crystal & space group & method & plasma energy (a) [eV] & plasma energy (c) [eV] \\
\hline
tetragonal Ru1 Y2 & No. 140 & r2SCAN meta-GGA & 3.1 & 3.7 \\